Computed values

## Ru(0001) with one hcp-bound O atom per four top-layer Ru atoms (2×2 periodicity), surface Ru atom (bonded to O and 9 Ru, and to Cl of the adsorbate; 1.1 Å below the adsorbate-free surface's top heavy atom; one of 3 alike) beside adsorbed atomic Cl, 0.99 nm⁻² coverage
r2SCAN on r2SCAN+rVV10 geometries results
ground-state Bader charge of Ru: 0.33 e
final-state Bader charge of Ru, including the core-hole charge: 0.01 e